Calculated properties

Hartree-Fock run on Cs2KMoF6 (space group No. 225) (remark: without LO-TO splitting) finished: top zone-centre optical mode = 526 cm⁻¹
PBEsol run on B2NP (space group No. 115) finished: V/N = 8.6 Å³/atom
HSE06 run on Pt2SSe (space group No. 115), -3% uniaxial strain along [110], other dimensions held finished: computed band gap = 1.47 eV
GFN1-xTB (tight binding) run on B4PAs2Sb (space group No. 160), +1% biaxial strain in the (11-20) plane finished: lowest zone-centre optic mode frequency (negative when imaginary) = 78.50 cm⁻¹